DFT results

Formula; Space group; Method; Magnetic moment per atom [Bohr magnetons per atom]
Ca3Al2As4; C2/c; r2SCAN; 0.00
Rh3 Si4; Pnma, No. 62; r2SCAN; 0.00
Ti5Si3; P63/mcm; r2SCAN; 0.00
Hf3TiO8; P-1; r2SCAN; 0.00
MoPt2-type VPt2; Immm; r2SCAN; 0.00
Y2Ge2O7; P43212; r2SCAN; 0.00
Mo1 Zn4 Zr5; P4/mmm, No. 123; r2SCAN; 0.00
FeIr; Pm-3m; r2SCAN; 0.00
La2GeAs; Cmcm; r2SCAN; 0.00
Au3 Li3 Sn2; R3m, No. 160; r2SCAN; 0.00
S5 Sc7 Si1; Cmcm, No. 63; r2SCAN; 0.00
Al1 Cu4; P2₁3, No. 198; r2SCAN; 0.00
Cu2 O2 Sr1; I4₁/amd, No. 141; r2SCAN; 0.00
PbAl2O4; Ama2; r2SCAN; 0.00
Hf4 N3; R3m, No. 160; r2SCAN; 0.10
Bi2 Ca1; Cmcm, No. 63; r2SCAN+rVV10; 0.00
Mo1 Pd1 Zr2; Fm3̄m, No. 225; r2SCAN; 0.00
B3 Mn5; I4/mcm, No. 140; r2SCAN; 1.08
Lu4 N3 Tl1; P6₃/mmc, No. 194; r2SCAN; 0.00
cubic NaWO₃; -; r2SCAN; 0.00
ferroelectric LiNbO₃; -; r2SCAN; 0.00
Al1 Cu1 Y1; P6̄2m, No. 189; r2SCAN; 0.00
Hf2TiN3; P-3m1; r2SCAN; 0.00
Hf2 Ti1; P6₃/mmc, No. 194; r2SCAN; 0.00
SrCuScTe3; Cmcm; r2SCAN; 0.00
Al1 C2 Ga1 Ta4; P6̄m2, No. 187; r2SCAN; 0.00
La2Ga6Al; P-3m1; r2SCAN; 0.00
Cu3 Sn1; Cmcm, No. 63; r2SCAN; 0.00
Fe1 Mo1 P1; Pnma, No. 62; PBEsol; 0.00
Fe5 Ni1; P3̄m1, No. 164; r2SCAN; 2.43
Sc3CuSi2; Pnma; r2SCAN; 0.00
O1 Sc1 Y3; Pm3̄m, No. 221; r2SCAN; 0.00